the reaction Ti(N(CH3)2)2Cl2* → Ti(CH3NCH2)(N(CH3)2)Cl2* + H* on Al-terminated γ-TiAl(110) precovered with 17.5 Al per nm² (1.37 nm² cell) was studied in harmonic transition-state theory on r²SCAN+rVV10//rev-vdW-DF2 (remark: the same calculation in rev-vdW-DF2 missed its lab check on clean surfaces' barriers; the energy of spin polarization is rev-vdW-DF2's; the barrier may be too high, as the path starts above the reactants' lowest state; the barrier may be too low, as DFT didn't follow the whole path; the slab's lower magnetic state isn't used; may be too fast, as any rise to the separated fragments isn't counted), where its log₁₀ of the forward rate constant kf (s⁻¹) at 200 °C equals 5.4, its log₁₀ of the forward rate constant kf (s⁻¹) at 300 °C equals 6.8 and its log₁₀ of the forward rate constant kf (s⁻¹) at 400 °C equals 7.7.
Within harmonic transition-state theory on rev-vdW-DF2, detachment of acac from SiH3 in SiH3OC(CH3)(CHC(CH3)(O))* on Ir(100), with both fragments remaining adsorbed (acac: acetylacetonate) (remark: this method missed its lab check on barriers; a lower, chelated state may have been missed; the path may rise further; it probably has a faster way to split; only an estimate, as no saddle converged; a reactant or product has no intact minimum; further bonds break past the saddle) is found to have a log₁₀ of the forward rate constant kf (s⁻¹) at 200 °C of 11.6, a log₁₀ of the forward rate constant kf (s⁻¹) at 300 °C of 11.7 and a log₁₀ of the forward rate constant kf (s⁻¹) at 400 °C of 11.8.